{"compound": "SiO2(101) in the α-cristobalite phase functionalized with Si-H groups at 4.9 nm⁻²", "system": "reaction Si-H* + Ru(tmm)(CO)3 → Si-Ru(CO)3(tmm·H)* (Ru(tmm)(CO)3 = tricarbonyl(trimethylenemethane)ruthenium), 1.63 nm² slab cell, gas phase at 10 Pa", "method": "transition-state theory on r2SCAN+rVV10", "remark": "this method missed its lab check on sticking probabilities; with estimated vibrations", "log10 of the net rate per site in s⁻¹ at 150 °C, ignoring competing reactions": -25.3, "log10 of the net rate per site in s⁻¹ at 250 °C, ignoring competing reactions": -20.3, "log10 of the net rate per site in s⁻¹ at 350 °C, ignoring competing reactions": -16.9, "log10 of the net rate per site in s⁻¹ at 450 °C, ignoring competing reactions": -14.4}